Computed values

At the HSE06 hybrid DFT level, trigonal Tl2WO4 (space group P-3m1, #164) shows a calculated lowest direct bandgap of 4.24 eV. At the r²SCAN+rVV10 level, a defect chalcopyrite CdAl2Te4(1 0 0) slab shows a surface formation energy of 0.55 J/m^2. According to G0W0 with spin-orbit coupling, tetragonal Sc7Ga(AsO4)8 (space group P-4m2, #115) has a calculated energy gap of 5.64 eV. At the DFT (PBEsol) level, tetragonal ZrVSi (space group P4/nmm, #129) shows an E_form of -0.81 eV per atom. According to r2SCAN meta-GGA, monoclinic Ca2CuRuO6 (space group P21/c, #14) has a crystallographic density Dx of 5.10 g/cm^3, a formation energy with respect to competing phases of 54 meV atom⁻¹, an energy of cohesion of 5.04 eV per atom and a DOS at the Fermi level of 0.08 per eV per atom. At the r²SCAN-L level, L10 PtHg shows a calculated energy gap of 0.00 eV. At the evGW0 level, LaSbSiO6 (space group P312) shows a calculated energy gap of 7.18 eV. According to r2SCAN meta-GGA, CoZr2N2Se2 (space group R-3m) (remark: the magnetic order is undecided) has a largest local moment of 2.43 μB and a volume magnetization μ0M of 0.00 T.